Within r²SCAN+rVV10 shifted to the HSE06 gap, C₇H₈BBrO₃ in #2 is found to have a threshold energy for direct absorption of 1 per micrometer of 4.32 eV, a calculated excess of the optical onset over the energy gap of 0.08 eV, a threshold energy for direct absorption of 10 per micrometer of 4.41 eV, a direct-transition absorption coefficient α(589 nm) of 0.00 per μm and an ideal PCE at 0.5 μm absorber thickness (direct transitions only) of 0.0 %. C4H11NO2S in Pmn21 was studied in r²SCAN+rVV10 shifted to the HSE06 gap, where its threshold energy for direct absorption of 1 per micrometer equals 8.05 eV, its calculated excess of the optical onset over the energy gap equals 0.35 eV, its threshold energy for direct absorption of 10 per micrometer equals 8.47 eV, its direct-transition absorption coefficient α(589 nm) equals 0.00 per μm and its ideal PCE at 0.5 μm absorber thickness (direct transitions only) equals 0.0 %.